Task: estimate the rVV10 result for Te$_2$As$_2$Se (R-3m, No. 166) (remark: doubtful: the gap is so narrow that the bands may be inverted).
Answer: electron band mass 0.07 m₀

Task: estimate the optPBE-vdW result for a germanium atom occupying an indium lattice site ($\mathrm{Ge_{In}}$) in MgTiPdIn (P4mm, No. 99) (1 out of 8).
Answer: substitutional energy -0.2 eV

Q: What does r2SCAN give for Ni$_3$CoPt$_2$ (Pm, No. 6)?
A: The ΔE$_f$ is -0.1 eV per atom.

Q: What does PBEsol give for the (010) surface of CrMoAs2 (Pmc21) (12.5 Å film)?
A: The WF is 3.5 eV.

Task: estimate the MGGAC result for a neutral Te-on-As antisite in CrAsTe (P213) (24-atom cell).
Answer: total spin magnetic moment of the cell 24.99 μB and max. atomic spin moment m$_s$ 3.315 μB

Q: What does PBEsol+DMFT give for a neutral zinc-on-tin antisite ($\mathrm{Zn_{Sn}}$) in Nb$_4$ZnSnC$_2$ (P-6m2, No. 187) (calculated in a cell of 32 atoms)?
A: The largest lasting magnetic moment of any d shell in the paramagnetic regime is 0.091 μB and the highest instantaneous on-site magnetic moment of the d electrons is 1.714 μB.

Task: estimate the PBEsol result for Cd$_2$HgS$_2$Te (I-4m2, No. 119).
Answer: C$_{44}$ 20.04 GPa, Hill-averaged Poisson ratio 0.369, longitudinal acoustic velocity (polycrystalline average) 3.449 km/s, S-wave velocity of the polycrystalline material 1.569 km/s and Debye temperature Θ$_D$ from the average sound velocity 173.8 K

Q: What does HSE06 give for a (010) thin film of TiVO$_4$ (~8 Å thick ({100} of the parent tetragonal lattice), outermost O replaced by Se) (remark: doubtful)?
A: The EA is 4.5 eV.